Computed values

HSE06 hybrid DFT run on monoclinic HfO₂ (space group P2₁/c, #14), tungsten–vacancy defect pair (W_Hf–V_O), oxygen site having 4 hafnium neighbours, mean distance 2.20 Å, excess of spin-up over spin-down worth 2 μB at charge 0 and 3 μB at charge -1, charge -1 relaxed to a metastable form finished: (-/0) level relative to the valence band maximum = 5.24 eV, (-/0) level's depth below the conduction band minimum = 0.48 eV